Calculated properties

a-HfO2 with a surface OH coverage of 6.7 per nm², reaction O-H* + Ru(tmm)(CO)3 → O-Ru(CO)3(tmm·H)* (Ru(tmm)(CO)3 = tricarbonyl(trimethylenemethane)ruthenium) at a full inhibitor layer of trimethoxy(propyl)silane (bound by Si(nPr)(OMe)3 + H* → SiC5H13O2* + CH4O; 2.5 per nm²), at a gas pressure of 10 Pa, in a 1.19 nm² simulation cell; transition-state theory on r2SCAN+rVV10 (remark: not checked against measurements; from a constrained structure, not a true saddle; one patch of a glass that a learned potential made; the final products' energy is unknown; with estimated vibrations); log10 of the net rate per site in s⁻¹ at 150 °C, ignoring competing reactions -40.3; log10 of the net rate per site in s⁻¹ at 250 °C, ignoring competing reactions -32.9; log10 of the net rate per site in s⁻¹ at 350 °C, ignoring competing reactions -27.9
a-SiO2 with a surface OH coverage of 4.1 per nm², reaction Mo(cht)(CO)3 → Mo(cht)(CO)2* + CO (Mo(cht)(CO)3 = tricarbonyl(cycloheptatriene)molybdenum) at a full inhibitor layer of bis(dimethylamino)dimethylsilane (bound by SiMe2(NMe2)2 + H* → SiC4H12N* + C2H7N; 2.1 per nm²), less one molecule per cell,, at a gas pressure of 10 Pa, in a 1.45 nm² simulation cell; transition-state theory on optB88-vdW//r2SCAN+rVV10 (remark: not checked against measurements; a lower path may exist; an unconfirmed saddle; one patch of a glass that a learned potential made; the reference layer relaxed to a lower form; the separated products may be too high; the slab has a lower form; with estimated vibrations); log10 of the net rate per site in s⁻¹ at 150 °C, ignoring competing reactions -12.5; log10 of the net rate per site in s⁻¹ at 250 °C, ignoring competing reactions -9.9; log10 of the net rate per site in s⁻¹ at 350 °C, ignoring competing reactions -8.2
a-Al2O3 with a surface OH coverage of 7.2 per nm², reaction O-H* + AlMe2(OiPr) → O-AlMe(OiPr)* + CH4 (AlMe2(OiPr) = isopropoxodimethylaluminium) at a full inhibitor layer of aniline (bound by aniline + OH* → C6H6N* + H2O; 4.5 per nm²), less one molecule per cell,, at a gas pressure of 10 Pa, in a 1.11 nm² simulation cell; transition-state theory on optB88-vdW//r2SCAN+rVV10 (remark: not checked against measurements; an unconfirmed saddle; one patch of a glass that a learned potential made; other bonds change too; the slab has a lower form; with estimated vibrations); log10 of the net rate per site in s⁻¹ at 150 °C, ignoring competing reactions -1.3; log10 of the net rate per site in s⁻¹ at 250 °C, ignoring competing reactions -2.3; log10 of the net rate per site in s⁻¹ at 350 °C, ignoring competing reactions -3.0
clean Ru(0001), reaction Ru(EtCp)2 → C14H17Ru* + H* (by C-H scission; Ru(EtCp)2 = bis(ethylcyclopentadienyl)ruthenium) at a full inhibitor layer of trimethoxy(propyl)silane (bound by Si(nPr)(OMe)3 → SiC6H15O3* + ½ H2; 1.9 per nm²), at a gas pressure of 10 Pa, in a 1.57 nm² simulation cell; transition-state theory on rev-vdW-DF2//r2SCAN+rVV10 (remark: not checked against measurements; an unconfirmed saddle; assumes that the H is carried off; with estimated vibrations); log10 of the net rate per site in s⁻¹ at 150 °C, ignoring competing reactions -14.4; log10 of the net rate per site in s⁻¹ at 250 °C, ignoring competing reactions -12.0; log10 of the net rate per site in s⁻¹ at 350 °C, ignoring competing reactions -10.3
AlN(0001) with 3/4 ML NH2 and 1/4 ML NH3 on the top-layer Al atoms, reaction N-H* + RuO4 → N-RuO3(OH)*, at a gas pressure of 10 Pa, in a 1.00 nm² simulation cell; transition-state theory on rev-vdW-DF2//r2SCAN+rVV10 (remark: this method missed its lab check on sticking probabilities; the polar slab has an unscreened field; the product can fall back, so it assumes a further step that takes 1 s); log10 of the net rate per site in s⁻¹ at 150 °C, ignoring competing reactions -25.9; log10 of the net rate per site in s⁻¹ at 250 °C, ignoring competing reactions -23.4; log10 of the net rate per site in s⁻¹ at 350 °C, ignoring competing reactions -21.8; log10 of the net rate per site in s⁻¹ at 450 °C, ignoring competing reactions -20.5
β-Si3N4(0001) with Si-H and NH surface densities of 6.0 and 6.0 nm⁻², reaction N-H* + SiMe3(NMe2) → N-SiMe3* + HNMe2 (SiMe3(NMe2) = (dimethylamino)trimethylsilane), at a gas pressure of 10 Pa, in a 1.50 nm² simulation cell; transition-state theory on rev-vdW-DF2//r2SCAN+rVV10 (remark: this method missed its lab check on sticking probabilities); log10 of the net rate per site in s⁻¹ at 150 °C, ignoring competing reactions -25.2; log10 of the net rate per site in s⁻¹ at 250 °C, ignoring competing reactions -21.3; log10 of the net rate per site in s⁻¹ at 350 °C, ignoring competing reactions -18.7; log10 of the net rate per site in s⁻¹ at 450 °C, ignoring competing reactions -16.7
bare W(110), reaction HfCp2Me2 → Hf(C5H5)2Me* + Me* (HfCp2Me2 = bis(cyclopentadienyl)dimethylhafnium) at a full inhibitor layer of bis(dimethylamino)dimethylsilane (bound by SiMe2(NMe2)2 → SiC4H12N* + C2H6N*; 1.3 per nm²), less one molecule per cell,, 1.48 nm² cell, gas at 10 Pa; transition-state theory on r2SCAN+rVV10 (remark: not checked against measurements; the product can fall back, so it assumes a further step that takes 1 s; with estimated vibrations); log10 of the net rate per site in s⁻¹ at 150 °C, ignoring competing reactions -5.3; log10 of the net rate per site in s⁻¹ at 250 °C, ignoring competing reactions -4.3; log10 of the net rate per site in s⁻¹ at 350 °C, ignoring competing reactions -3.7
clean Cu(111), reaction Ru(EtCp)2 → C14H17Ru* + H* (by C-H scission; Ru(EtCp)2 = bis(ethylcyclopentadienyl)ruthenium) at a full inhibitor layer of pyridine (bound by pyridine → C5H4N* + ½ H2; 4.7 per nm²), at a gas pressure of 10 Pa, in a 1.48 nm² simulation cell; transition-state theory on rev-vdW-DF2//r2SCAN+rVV10 (remark: not checked against measurements; assumes that the H is carried off; the inhibitors move aside, over an unknown barrier; with estimated vibrations); log10 of the net rate per site in s⁻¹ at 150 °C, ignoring competing reactions -25.1; log10 of the net rate per site in s⁻¹ at 250 °C, ignoring competing reactions -20.4; log10 of the net rate per site in s⁻¹ at 350 °C, ignoring competing reactions -17.2
bare Mo(110), reaction PhSH → S* + C6H5* + H* (in which further bonds part too; PhSH = benzenethiol), 1.12 nm² cell, gas at 10 Pa; transition-state theory on rev-vdW-DF2//r2SCAN+rVV10 (remark: this method missed its lab check on sticking probabilities; other bonds change too; with estimated vibrations); log10 of the net rate per site in s⁻¹ at 150 °C, ignoring competing reactions 4.4; log10 of the net rate per site in s⁻¹ at 250 °C, ignoring competing reactions 4.3; log10 of the net rate per site in s⁻¹ at 350 °C, ignoring competing reactions 4.3; log10 of the net rate per site in s⁻¹ at 450 °C, ignoring competing reactions 4.3
a-Ta2O5 with a surface OH coverage of 4.7 per nm², reaction BuPO3H2 → PC4H10O3* + H* (BuPO3H2 = butylphosphonic acid), at a gas pressure of 10 Pa, in a 1.27 nm² simulation cell; transition-state theory on optB88-vdW//r2SCAN+rVV10 (remark: r2SCAN+rVV10 missed its lab check on sticking probabilities; a higher saddle may lie on the way; no saddle was found; one patch of a glass that a learned potential made; the product can fall back, so it assumes a further step that takes 1 s; the slab has a lower form); log10 of the net rate per site in s⁻¹ at 150 °C, ignoring competing reactions 4.3; log10 of the net rate per site in s⁻¹ at 250 °C, ignoring competing reactions 4.3; log10 of the net rate per site in s⁻¹ at 350 °C, ignoring competing reactions 3.9; log10 of the net rate per site in s⁻¹ at 450 °C, ignoring competing reactions 1.3
Cu2O(100) with 5.6×10¹⁴ cm⁻² bridging OH (copper native oxide model), reaction Hf(OtBu)4 → Hf(OtBu)3* + OtBu* (with further changes of bonds; Hf(OtBu)4 = tetrakis(tert-butoxo)hafnium), at a gas pressure of 10 Pa, in a 1.43 nm² simulation cell; transition-state theory on r2SCAN+rVV10 (remark: this method missed its lab check on sticking probabilities; crowded by its periodic images; includes a rearrangement of the surface; other bonds change too; the product can fall back, so it assumes a further step that takes 1 s; with estimated vibrations); log10 of the net rate per site in s⁻¹ at 150 °C, ignoring competing reactions -1.0; log10 of the net rate per site in s⁻¹ at 250 °C, ignoring competing reactions -4.5; log10 of the net rate per site in s⁻¹ at 350 °C, ignoring competing reactions -6.9; log10 of the net rate per site in s⁻¹ at 450 °C, ignoring competing reactions -8.6